Calculated properties

At the r2SCAN+rVV10 level, Pca2₁ ZrO$_{2}$ with Ge on 6.25% and Ce on 6.25% of the cation sites (cell and ions relaxed to zero stress, single Zr$_{28}$Ge$_{2}$Ce$_{2}$O$_{64}$ SQS cell) shows an average Bader charge per Ge atom of 2.50 e, an average Bader charge per Zr atom of 2.69 e, an average Bader charge per Ce atom of 2.42 e and an average Bader charge per O atom of -1.33 e. At the r2SCAN+rVV10 level, Ge-doped tetragonal Hf$_{0.75}$Zr$_{0.25}$O$_{2}$ (P42/nmc) with 3.12% of the cation sites substituted (cell and ions relaxed to zero stress, single Hf$_{23}$Zr$_{8}$GeO$_{64}$ SQS cell) shows an average Bader charge per Ge atom of 2.49 e, an average Bader charge per Hf atom of 2.74 e, an average Bader charge per Zr atom of 2.70 e and an average Bader charge per O atom of -1.36 e.